Calculated properties

LAK on r²SCAN geometries run on low-density amorphous structure of InGaZnO4 at 4.75 grams per cubic centimetre, H atom (neighbours Ga at 1.56 Å (which has 3 O), Ga at 2.00 Å (4 O); nearest O at 2.25 and 2.50 Å) at interstitial H (charge -1; as H on metal; nearest metals Ga at 1.6 Å, Ga at 2.0 Å, Ga at 2.8 Å, Zn at 3.3 Å and In at 3.4 Å) (remark: such values missed their lab check, which had only other elements; a learned potential made the glass; usually not the lowest form at this charge) finished: quadrupole coupling C_Q of ²H = 0.096 MHz, field-gradient asymmetry η = 0.03